Calculated properties

Within DD-RSH-CAM, a Mg-on-Sc substitution (MgSc) in C$_{3}$Sc$_{4}$ [I$\bar{4}$3d] is found to have a transition level above valence band (0/-1) of 0.00 eV and a transition level below conduction band (0/-1) of 0.86 eV.
Pm on Na's site in Na2BeSiO4 [P21/c] (site 4e at 0.0 0.21 0.11) was studied in r2SCAN with HSE06 band edges (remark: further charges may be stable; 4f levels left out), where its transition level above valence band (+2/+1) equals 5.36 eV, its transition level below conduction band (+2/+1) equals 1.17 eV, its transition level above valence band (+1/0) equals 6.29 eV and its transition level below conduction band (+1/0) equals 0.23 eV.
A P–Mg defect pair (PC–MgSi) in 4H-CSi was studied in HSE06, where its transition level above valence band (+2/+1) equals 0.07 eV, its transition level below conduction band (+2/+1) equals 3.07 eV, its transition level above valence band (+1/0) equals 0.44 eV, its transition level below conduction band (+1/0) equals 2.70 eV, its transition level above valence band (0/-1) equals 0.86 eV and its transition level below conduction band (0/-1) equals 2.28 eV.
Within DD-RSH-CAM, a F-on-Se substitution (FSe) in 3R-MoSSe [R3m] is found to have a transition level above valence band (+1/0) of 0.55 eV, a transition level below conduction band (+1/0) of 0.80 eV, a transition level above valence band (0/-1) of 1.28 eV and a transition level below conduction band (0/-1) of 0.07 eV.